Compound  Case  Functional  Remark  Result
the fcc Au(111) / fcc Ir(111) junction  listed from the bottom up, matched at 12:13 surface cells, strained by up to 1.5%, each crystal's close-packed rows turned from the last one's by 16°  DFT-PBEsol  the same calculation in r2SCAN missed its lab check; an idealized interface  interfacial work of adhesion, Ir overlayer on Au 2.67 J/m^2
fcc Ir(111) / 4 atomic planes of CsCl-type RuAl(110) / fcc Ir(111) junction  listed from the bottom up, matched at 15:8:15 surface cells, strained by up to 2.2%, close-packed rows parallel, the two leads twinned  DFT-PBEsol  the same calculation in r2SCAN missed its lab check; an idealized interface  Wa of the upper Ir/RuAl interface 4.96 J/m^2
Ta-terminated rock-salt TaN(111) / L12 Al3Sc(111) junction  bottom-up sequence, lattice matching 13:4 (surface cells), largest strain 1.6%, in-plane rotation of close-packed rows 14° per successive crystal  DFT-r2SCAN  this method missed its lab check; an idealized interface  work of adhesion between TaN (bottom) and Al3Sc (top) 3.52 J/m^2
fcc Ir(111)/Ti-terminated rocksalt TiN(111)/fcc Ir(111) heterostructure with a TiN thickness of 7 atomic planes  lowest layer named first, shared in-plane supercell holding 16:13:16 surface cells, peak strain 0.5%, angle between close-packed rows across the lower interface 14°, across the upper 14°, metal on the two sides in twinned orientations  DFT-r2SCAN  this method missed its lab check; an idealized interface  Wa of the upper Ir/TiN interface 5.82 J/m^2
the coincidence interface of Ir(111) with Ta-terminated WC-type TaN(0001)  matched at 16:13 surface cells, rotated by 13.9°, TaN strained by 2.7% and 2.7%  DFT-r2SCAN  this method missed its lab check; an idealized interface; its electronic or magnetic state is unsure  Wad 6.10 J/m^2
N-terminated rock-salt TiN(111) / hcp Ru(0001) junction  bottom-up sequence, lattice matching 7:9 (surface cells), largest strain 1.2%, in-plane rotation of close-packed rows 19° per successive crystal  DFT-PBEsol  the same calculation in r2SCAN missed its lab check; an idealized interface  adhesion energy of ruthenium on TiN 3.19 J/m^2
Ta-terminated rock-salt TaN(111) / C54 TiSi2(001) junction  stack given bottom-up, 7 surface cells matched to 3, strains of up to 0.3%, close-packed rows twisted 18° from one crystal to the next, shortest axis a, longest axis c  DFT-r2SCAN  this method missed its lab check; an idealized interface  work of adhesion between TaN (bottom) and TiSi2 (top) 4.39 J/m^2
Mo/TaN/Mo trilayer of bcc Mo(110) and N-terminated rock-salt TaN(111), 7 atomic planes thick  layers given from bottom to top, coincidence supercell of 6:5:6 surface cells, strain ≤ 0.9%, close-packed directions rotated by 19° then 19° from one crystal to the next  DFT-PBEsol  the same calculation in r2SCAN missed its lab check; an idealized interface  Wa of the upper Mo/TaN interface 3.15 J/m^2
the bcc Mo(110) / C49 ZrSi2(001) junction  listed from the bottom up, matched at 12:3 surface cells, strained by up to 1.9%, each crystal's close-packed rows turned from the last one's by 17°  DFT-r2SCAN  this method missed its lab check; an idealized interface  adhesion work of ZrSi2 atop Mo 3.53 J/m^2
bcc W(110) / Al-terminated θ-CuAl2(110) junction  bottom-up sequence, lattice matching 11:4 (surface cells), largest strain 2.3%, in-plane rotation of close-packed rows 13° per successive crystal  DFT-r2SCAN  this method missed its lab check; an idealized interface; a lower structure may exist  adhesion work of CuAl2 atop W 3.61 J/m^2
hcp-Re(0001)/bcc-Mo(110) interface  bottom-up sequence, lattice matching 15:14 (surface cells), largest strain 0.7%, in-plane rotation of close-packed rows 11° per successive crystal  DFT-PBEsol  the same calculation in r2SCAN missed its lab check; an idealized interface  interfacial work of adhesion, Mo overlayer on Re 5.13 J/m^2
the CsCl-type IrAl(110) / 7 atomic planes of Ti-terminated rock-salt TiN(111) / CsCl-type IrAl(110) junction  listed from the bottom up, matched at 6:10:6 surface cells, strained by up to 1.3%, each crystal's close-packed rows turned from the last one's by 19° then 19°  DFT-r2SCAN  this method missed its lab check; an idealized interface  adhesive work between TiN and the IrAl above it 4.17 J/m^2
bcc Mo(110) / L12 Zr3Al(111) junction  bottom layer first, 18 lower to 4 upper surface cells, strain at most 2.3%, close-packed rows parallel  DFT-r2SCAN  this method missed its lab check; an idealized interface  adhesion work of Zr3Al atop Mo 4.21 J/m^2
Rh(111)/PtSi(010) interface (fcc/MnP structure)  bottom-up sequence, lattice matching 16:3 (surface cells), largest strain 2.2%, in-plane rotation of close-packed rows 8° per successive crystal  DFT-r2SCAN  this method missed its lab check; an idealized interface; it has moments that may be an artifact  adhesion work of PtSi atop Rh 3.57 J/m^2
coincidence interface of Cu(111) with Ta-terminated trigonal Ta2N(0001)  periodic interface cell with 13:9 surface cells, 13.9° between the lattices, Ta2N strain -1.2% × -1.2%  DFT-r2SCAN  this method missed its lab check; an idealized interface  Wad 3.96 J/m^2
bcc Mo(110)/bcc Mo(110) contact with an hcp Ti(0001) interlayer (4 atomic planes)  from bottom to top, 15:14:15 cell coincidence, strain no more than 0.9%, close-packed rows aligned  DFT-r2SCAN  this method missed its lab check; an idealized interface  Wad of the Ti/upper Mo interface 4.77 J/m^2
C54 TiSi2(001) / 3 atomic planes of Ta-terminated rock-salt TaN(111) / bcc Mo(110) junction  stack read upward, surface cells matched 6:14:16, imposed strain up to 2.5%, close-packed-row misorientation 18° at the first interface and 0° at the second, lattice constants increasing from a to c  RPBE  the same calculation in r2SCAN missed its lab check; an idealized interface  work of adhesion (between the lower TiSi2 and the TaN) 3.82 J/m²; Wa of the upper Mo/TaN interface 5.13 J/m^2
Ti-terminated C49 TiSi2(010) / 4 atomic planes of hcp Ru(0001) / Ti-terminated C49 TiSi2(010) junction  layers given from bottom to top, coincidence supercell of 6:12:6 surface cells, strain ≤ 2.4%, close-packed directions rotated by 13° then 13° from one crystal to the next  DFT-r2SCAN  this method missed its lab check; an idealized interface  work of adhesion (W_adh) of the upper TiSi2 to the Ru interlayer 3.94 J/m^2
the coincidence interface of Rh(111) with two sheets of graphene  matched at 13:16 surface cells, rotated by 13.9°, graphene strained by -1.6% and -1.6%  RPBE+D4  the same calculation in r2SCAN missed its lab check; an idealized interface; its dispersion energy is unsure  Wad 1.00 J/m^2
the fcc Cu(111) / bcc W(110) junction  listed from the bottom up, matched at 10:8 surface cells, strained by up to 1.2%, each crystal's close-packed rows turned from the last one's by 6°  DFT-PBEsol  the same calculation in r2SCAN missed its lab check; an idealized interface  interfacial work of adhesion, W overlayer on Cu 4.05 J/m^2
MnP-type NiSi(010) on both sides of 7 atomic planes of Ta-terminated rock-salt TaN(111)  layers given from bottom to top, coincidence supercell of 3:10:3 surface cells, strain ≤ 2.3%, close-packed directions rotated by 7° then 7° from one crystal to the next  RPBE  the same calculation in r2SCAN missed its lab check; an idealized interface; a lower structure may exist  adhesive work between TaN and the NiSi above it 3.62 J/m^2
W/TaN/W trilayer of bcc W(110) and Ta-terminated rock-salt TaN(111), 11 atomic planes thick  layers given from bottom to top, coincidence supercell of 6:5:6 surface cells, strain ≤ 1.3%, close-packed directions rotated by 19° then 19° from one crystal to the next  RPBE  the same calculation in r2SCAN missed its lab check; an idealized interface  Wa of the upper W/TaN interface 4.87 J/m^2
fcc Cu(111) / 3 atomic planes of hcp Ti(0001) / 7 atomic planes of N-terminated rock-salt TiN(111) / fcc Cu(111) junction  listed from the bottom up, matched at 13:9:9:13 surface cells, strained by up to 2.1%, each crystal's close-packed rows turned from the last one's by 14° then 0° then 14°, the two leads aligned  DFT-r2SCAN  this method missed its lab check; an idealized interface  work of adhesion (between the lower Cu and the Ti) 3.29 J/m²; work of adhesion (between the Ti and the TiN) 7.63 J/m²; Wa of the upper Cu/TiN interface 1.85 J/m^2
bcc Mo(110) / Pmmn Cu3Al(100) junction  bottom-up sequence, lattice matching 10:3 (surface cells), largest strain 1.1%, in-plane rotation of close-packed rows 5° per successive crystal  DFT-r2SCAN  this method missed its lab check; an idealized interface  adhesion work of Cu3Al atop Mo 3.68 J/m^2
coincidence interface of Al3Sc(111) with Ru(0001)  3:13 coincidence cell, rotation angle 16.1°, Ru strained by 2.7% and 2.7%  r2SCAN+rVV10  the same calculation in r2SCAN missed its lab check; an idealized interface  Wad 4.46 J/m^2
fcc Cu(111) / δ-Ni2Si(010) junction  bottom-up sequence, lattice matching 20:3 (surface cells), largest strain 2.3%, in-plane rotation of close-packed rows 1° per successive crystal  RPBE  the same calculation in r2SCAN missed its lab check; an idealized interface  adhesion work of Ni2Si atop Cu 2.30 J/m^2
fcc Rh(111) / 1 atomic plane of hcp Ru(0001) / fcc Rh(111) junction  listed from the bottom up, strained by up to 0.4%, close-packed rows parallel, the two leads twinned  DFT-PBEsol  the same calculation in r2SCAN missed its lab check; an idealized interface  Wad of the Ru/upper Rh interface 5.60 J/m^2
N-terminated rock-salt TiN(111) / C11b MoSi2(110) junction  bottom-up sequence, lattice matching 7:3 (surface cells), largest strain 0.6%, in-plane rotation of close-packed rows 19° per successive crystal  RPBE  the same calculation in r2SCAN missed its lab check; an idealized interface  work of adhesion between TiN (bottom) and MoSi2 (top) 1.83 J/m^2
fcc-Al(111)/rs-TiN(001)/fcc-Al(111) with a 4-atomic-layer TiN film  stack read upward, surface meshes matched 12:10:12 by count, imposed strain up to 3.7%, close-packed rows and the two electrodes each aligned  DFT-PBEsol  the same calculation in r2SCAN missed its lab check; an idealized interface  Wa of the upper Al/TiN interface 1.26 J/m^2
the W2N (fcc metal with ordered N in half of its octahedral holes)(001) / fcc Cu(111) junction  listed from the bottom up, matched at 3:10 surface cells, strained by up to 1.1%, each crystal's close-packed rows turned from the last one's by 14°  DFT-r2SCAN  this method missed its lab check; an idealized interface  adhesion energy of copper on W2N 2.81 J/m^2
fcc Rh(111)/N-terminated rocksalt TiN(111)/fcc Rh(111) heterostructure with a TiN thickness of 3 atomic planes  layers given from bottom to top, coincidence supercell of 9:7:9 surface cells, strain ≤ 1.2%, close-packed directions rotated by 19° then 19° from one crystal to the next, both leads in the same orientation  DFT-PBEsol  the same calculation in r2SCAN missed its lab check; an idealized interface  Wa of the upper Rh/TiN interface 3.08 J/m^2
coincidence interface of Al3Sc(111) with Si-terminated 3C-SiC(111)  periodic interface cell with 4:13 surface cells, 13.9° between the lattices, SiC strain 4.1% × 4.1%  RPBE  the same calculation in r2SCAN missed its lab check; an idealized interface; the partner is strained, as a thick film wouldn't be; its electronic or magnetic state is unsure  Wad 2.15 J/m^2